Sn₂Ag₃Ni₃ [P4mm], [110]–[001] shear strain: +4.5% by PBEsol -> calculated E_gap 0.00 eV
Ba3Sr3Mn2N6 [P-6], +4.5% biaxial strain in the (0001) plane by revPBE -> calculated E_gap 0.00 eV
RuAsBr [P6̄m2], lattice parameters set to MoAsBr values by PBE -> calculated E_gap 0.00 eV
Al₆CuRu₂ [C2/m], [010]–[100] shear strain: +4.5% by r2SCAN -> calculated E_gap 0.00 eV
ordered Ga₀.₇₅Al₀.₂₅P [P3m1], +2% uniaxial deformation along [0001], cell otherwise fixed by HSE06@PBE -> calculated E_gap 2.08 eV
MgSn₃O₄, nanosheet, biaxial strain ε_∥ = +1.5% by TPSS -> calculated E_gap 2.71 eV
PbSi2N4 [I-42d] by HSE06@PBE -> calculated E_gap 1.94 eV
SnMg₂GeN₄ [Pc], +1% (001) biaxial strain by HSE06@PBE -> calculated E_gap 2.95 eV
ordered Ge₀.₈₁₂₅Si₀.₁₈₇₅ [P3m1] by PBE (remark: doubtful: the gap is so narrow that the bands may be crossed or inverted) -> calculated E_gap 0.11 eV
AlIn₂P₂As [P3m1], lattice parameters set to Ga₂AlP₂As values by GW (G₀W₀@PBE) -> calculated E_gap 1.26 eV
ordered Sn₀.₅Ge₀.₅ [Imm2], +0.5% (001) biaxial strain by vdW-DF-C09 -> calculated E_gap 0.00 eV
HfSTe, nanosheet, biaxial strain ε_∥ = +2.25% by WC -> calculated E_gap 0.35 eV
Ga₄TeSeS₂ [P3m1], +1.6% (0001) biaxial strain by HSE06@PBE -> calculated E_gap 1.04 eV
Nb [Fm-3m] by LAK -> calculated E_gap 0.00 eV [experimental value: Nb (Im-3m): band gap = 0 eV (a metal, no gap)]
SrSc2TiO6 [R32] by PBEsol -> calculated E_gap 2.32 eV
WZr₄C₅ [R3̄m], -1% (0001) biaxial strain by vdW-DF-C09 -> calculated E_gap 0.00 eV
Ge2N2O [Cmc21], +1% uniaxial strain along [010] by PBEsol -> calculated E_gap 2.66 eV
wurtzite CdS [P6₃mc], +2.4% axial strain in the [0001] direction by HSE06@PBE -> calculated E_gap 2.04 eV [experimental value: unstrained CdS (wurtzite, P63mc): band gap = 2.5 eV (bulk)]
CrHfSb₂ [P3̄m1], -1% (0001) biaxial strain by LDA -> calculated E_gap 0.00 eV
cubic TiBaO₃, +2% axial strain in the [001] direction by GW (G₀W₀@PBE) -> calculated E_gap 2.96 eV [experimental value: unstrained TiBaO3 (Pm-3m): band gap = 3.41 eV (thermal gap from high-temperature equilibrium conductivity (above 600 C), conductivity minimum vs PO2)]
BiSbSe3 [Pmc21] by HSE06@PBE -> calculated E_gap 1.29 eV
TaZrHfN₃ [P3m1], under an applied pressure of 5 GPa by r2SCAN -> calculated E_gap 0.00 eV
Fe4AsP [P4mm] by SCAN -> calculated E_gap 0.00 eV
W₂MoNbS₄Se₄ [P6̄m2] by r2SCAN+rVV10 -> calculated E_gap 0.00 eV